rhombohedral MgRh<sub>4</sub>Zn<sub>3</sub> (R-3m) was studied in r²SCAN, where its elastic constant (C11) equals 294 GPa, its elastic constant (C12) equals 124 GPa, its elastic constant (C13) equals 106 GPa, its elastic constant (C33) equals 316 GPa, its elastic constant (C44) equals 67.4 GPa and its elastic constant (C14) equals -22.8 GPa.
Within r2SCAN+U, TiV3O8 (P1) is found to have an elastic constant (C44) of 74.8 GPa, an elastic constant (C55) of 60.8 GPa, an elastic constant (C66) of 52.6 GPa, an elastic constant (C14) of -6.7 GPa, an elastic constant (C15) of 2.7 GPa and an elastic constant (C16) of 2.2 GPa.
monoclinic LaYO<sub>2</sub>Se (P2<sub>1</sub>/m) was studied in r²SCAN, where its elastic constant (C11) equals 123 GPa, its elastic constant (C12) equals 43.1 GPa, its elastic constant (C13) equals 58.8 GPa, its elastic constant (C22) equals 149 GPa, its elastic constant (C23) equals 52.4 GPa and its elastic constant (C33) equals 173 GPa.
SrZrV2O8 (C2/m) was studied in r²SCAN, where its elastic constant (C44) equals 45.8 GPa, its elastic constant (C55) equals 29.8 GPa, its elastic constant (C66) equals 26.1 GPa, its elastic constant (C15) equals -20.4 GPa, its elastic constant (C25) equals -11.4 GPa and its elastic constant (C35) equals -2.8 GPa.
Within r²SCAN, monoclinic La<sub>2</sub>Sc (C2/m) is found to have an elastic constant (C44) of 28.9 GPa, an elastic constant (C55) of 21.0 GPa, an elastic constant (C66) of 21.4 GPa, an elastic constant (C15) of -5.1 GPa, an elastic constant (C25) of -6.0 GPa and an elastic constant (C35) of 10.0 GPa.
monoclinic BaAu<sub>2</sub>BiSb (P2<sub>1</sub>/m) was studied in r2SCAN+rVV10, where its elastic constant (C46) equals 0.6 GPa.
Within r²SCAN, Sc2TaIr9 (P4/mmm) is found to have an elastic constant (C11) of 422 GPa, an elastic constant (C12) of 225 GPa, an elastic constant (C13) of 221 GPa, an elastic constant (C33) of 411 GPa, an elastic constant (C44) of 204 GPa and an elastic constant (C66) of 214 GPa.
Within r²SCAN, monoclinic CaAgO<sub>2</sub> (C2/m) is found to have an elastic constant (C46) of 5.5 GPa.
orthorhombic Cs<sub>2</sub>C<sub>3</sub>HO<sub>3</sub>N<sub>3</sub>·2H<sub>2</sub>O (Imm2) was studied in r²SCAN, where its elastic constant (C44) equals 7.1 GPa, its elastic constant (C55) equals 4.8 GPa and its elastic constant (C66) equals 5.6 GPa.
Within r2SCAN+rVV10, InAlS3 (Cmc21) is found to have an elastic constant (C11) of 111 GPa, an elastic constant (C12) of 22.6 GPa, an elastic constant (C13) of 47.8 GPa, an elastic constant (C22) of 45.6 GPa, an elastic constant (C23) of 11.6 GPa and an elastic constant (C33) of 172 GPa.
orthorhombic Tb<sub>2</sub>RuB<sub>6</sub> (Pbam) was studied in r²SCAN, where its elastic constant (C11) equals 437 GPa, its elastic constant (C12) equals 57.1 GPa, its elastic constant (C13) equals 116 GPa, its elastic constant (C22) equals 482 GPa, its elastic constant (C23) equals 94.1 GPa and its elastic constant (C33) equals 408 GPa.
hexagonal La<sub>2</sub>IrPdP<sub>2</sub> (P-6m2) was studied in r²SCAN, where its elastic constant (C11) equals 205 GPa, its elastic constant (C12) equals 127 GPa, its elastic constant (C13) equals 69.8 GPa, its elastic constant (C33) equals 164 GPa and its elastic constant (C44) equals 40.8 GPa.
tetragonal NiHf<sub>2</sub>N<sub>2</sub> (I4/mmm) was studied in r²SCAN, where its elastic constant (C11) equals 464 GPa, its elastic constant (C12) equals 182 GPa, its elastic constant (C13) equals 143 GPa, its elastic constant (C33) equals 459 GPa, its elastic constant (C44) equals 125 GPa and its elastic constant (C66) equals 224 GPa.
monoclinic ScZr<sub>5</sub> (Cm) was studied in r²SCAN, where its elastic constant (C11) equals 149 GPa, its elastic constant (C12) equals 54.4 GPa, its elastic constant (C13) equals 63.3 GPa, its elastic constant (C22) equals 155 GPa, its elastic constant (C23) equals 52.8 GPa and its elastic constant (C33) equals 148 GPa.
Within r2SCAN+rVV10, Sb2OSeS (C2/m) is found to have an elastic constant (C46) of -7.7 GPa.
Within r2SCAN+rVV10, triclinic C<sub>6</sub>H<sub>3</sub>O<sub>3</sub>NI<sub>2</sub> (P-1) is found to have an elastic constant (C44) of 9.6 GPa, an elastic constant (C55) of 5.2 GPa, an elastic constant (C66) of 17.7 GPa, an elastic constant (C14) of 0.4 GPa, an elastic constant (C15) of -1.3 GPa and an elastic constant (C16) of -5.8 GPa.
gadolinite (Y<sub>2</sub>Be<sub>2</sub>FeSi<sub>2</sub>O<sub>10</sub>) was studied in r2SCAN+U, where its elastic constant (C11) equals 289 GPa, its elastic constant (C12) equals 88.2 GPa, its elastic constant (C13) equals 94.2 GPa, its elastic constant (C22) equals 253 GPa, its elastic constant (C23) equals 102 GPa and its elastic constant (C33) equals 325 GPa.
YNi2Cu4 (I4/mmm) was studied in r²SCAN, where its elastic constant (C11) equals 194 GPa, its elastic constant (C12) equals 143 GPa, its elastic constant (C13) equals 87.9 GPa, its elastic constant (C33) equals 257 GPa, its elastic constant (C44) equals 48.5 GPa and its elastic constant (C66) equals 68.6 GPa.
orthorhombic Sr<sub>2</sub>Cu<sub>5</sub>Al<sub>5</sub> (Amm2) was studied in r²SCAN, where its elastic constant (C44) equals 37.4 GPa, its elastic constant (C55) equals 62.2 GPa and its elastic constant (C66) equals 40.6 GPa.
monoclinic AuTeSe<sub>4</sub> (C2/m) was studied in r2SCAN+rVV10 (remark: elastically unstable), where its elastic constant (C44) equals 28.3 GPa, its elastic constant (C55) equals 19.8 GPa, its elastic constant (C66) equals 1.8 GPa, its elastic constant (C15) equals -3.5 GPa, its elastic constant (C25) equals 17.2 GPa and its elastic constant (C35) equals 20.1 GPa.
triclinic AgGa(IO<sub>3</sub>)<sub>4</sub> (P-1) was studied in r2SCAN+rVV10, where its elastic constant (C24) equals -1.0 GPa, its elastic constant (C25) equals -3.4 GPa, its elastic constant (C26) equals 10.2 GPa, its elastic constant (C34) equals -2.1 GPa, its elastic constant (C35) equals -0.6 GPa and its elastic constant (C36) equals 3.9 GPa.
triclinic KC<sub>3</sub>O<sub>5</sub>N<sub>4</sub>H (P-1) was studied in r²SCAN, where its elastic constant (C45) equals 2.6 GPa, its elastic constant (C46) equals 0.5 GPa and its elastic constant (C56) equals 0.1 GPa.
Within r²SCAN, orthorhombic LaMg<sub>4</sub>Ag<sub>2</sub> (Cmmm) is found to have an elastic constant (C11) of 62.8 GPa, an elastic constant (C12) of 44.7 GPa, an elastic constant (C13) of 42.1 GPa, an elastic constant (C22) of 67.4 GPa, an elastic constant (C23) of 45.1 GPa and an elastic constant (C33) of 61.8 GPa.
Within r2SCAN+rVV10, orthorhombic HgZn<sub>3</sub>Te<sub>4</sub> (Pmn2<sub>1</sub>) is found to have an elastic constant (C11) of 79.4 GPa, an elastic constant (C12) of 38.4 GPa, an elastic constant (C13) of 28.5 GPa, an elastic constant (C22) of 79.6 GPa, an elastic constant (C23) of 28.5 GPa and an elastic constant (C33) of 97.6 GPa.